Simulation summary

Crystal, Space group, Case, Theory, Remark, Result
cubic Ga₇AlAs₈, "F4̄3m, #216", "Ge_Al, chemically ordered alloy, elemental reservoirs (Δμ_i = 0 for all species)", rev-vdW-DF2 with HSE06 band edges, not checked against measurements, energy of defect formation with the Fermi level at the gap centre 1.29 eV; lowest-formation-energy charge state at midgap 1 e
tetragonal ZrSiO₄, "I4₁/amd, #141", "La_Zr, chemical potentials referenced to the elemental phases", r²SCAN with HSE06 band edges, not checked against measurements, energy of defect formation with the Fermi level at the gap centre 1.88 eV; lowest-formation-energy charge state at midgap -1 e
cubic BAs, F-43m, Ti on B's site, DD-RSH-CAM, this method missed its lab check, highest stable charge state 1 e; lowest stable charge state -1 e
amorphous HfO2 on amorphous In3GaZn2O8, -, "O atom (bonded to 1 H at 0.97 Å, 1 Ga at 1.90 Å and 1 In at 2.21 Å; bonded to the added H; 6.3 Å into the amorphous In3GaZn2O8 from the interface) at W on In's site with added H (charge +4; 4.5 Å into the amorphous In3GaZn2O8 from the interface) in a stack", HSE06 ΔSCF, atoms' shifts narrowly missed their lab check; one small model of the interface; includes a wider rearrangement of the stack, O 1s chemical shift relative to the same atom in the absence of the defect 2.92 eV